* Ga5Cr2Ti (#139): PET-OMat-S (machine-learned potential) (remark: not the ground state) elastic constant C44 59.12 GPa, Poisson's ratio (Hill average) 0.195, longitudinal speed of sound in a polycrystal 4.503 km/s, transverse speed of sound in a polycrystal 2.771 km/s, elastic Debye temperature 367.9 K